crystal	space group	case	theory	result
HfRbF$_{5}$	Cmce, No. 64	Nb-for-Hf substitution (NbHf)	r2SCAN with HSE06 band edges	(1-/0) CTL above the VBM 7.07 eV; (1-/0) CTL below the CBM 2.04 eV
Be2SnGeAs4	I-4	-	r2SCAN	hull distance 11 meV/atom; cohesive energy 3.51 eV/atom; mass density 5.03 g/cm³; spin-orbit-corrected formation energy per atom -0.237 eV/atom